DFT results

## gas-phase oxidative addition Cu(hfac) + CH3OH → CuH(CH3O)(hfac), hfac: hexafluoroacetylacetonate
transition-state theory with Eckart tunneling on ωB97M-V//ωB97X-D3(BJ) results
remark: this method missed its lab check on rates; in ωB97M-V at 300 °C it's limited by the product's own Gibbs energy, so only an upper bound; a species has a lower, rearranged form; may be far slower at low pressure
base-10 logarithm of the high-pressure-limit probability of reaction per collision at 100 °C: -23.7
base-10 logarithm of the high-pressure-limit probability of reaction per collision at 200 °C: -19.9
base-10 logarithm of the high-pressure-limit probability of reaction per collision at 300 °C: -17.4
base-10 logarithm of the high-pressure-limit probability of reaction per collision at 400 °C: -15.6